hydrogen-occupied oxygen vacancy (one H) in a-In-Ga-Sn-O, metal atomic ratio In:Ga:Sn = 1:1:1, E_F − E_CBM = 0, vs. ½O2 and ½H2 / r2SCAN (remark: a learned potential made the glass; not checked against measurements; some of its traps are shallow in r2SCAN, and may ionise in a larger cell; at some sites another trap is over 1 eV lower) / standard deviation of the formation energy over sites, charge state -1: 0.52 eV
V_O in a-In-Sn-O (In:Sn = 1:1), E_F − E_CBM = 0, Δμ = 0 with respect to ½O2 / r2SCAN (remark: a learned potential made the glass; not checked against measurements) / standard deviation of the formation energy over sites, charge state +2: 0.71 eV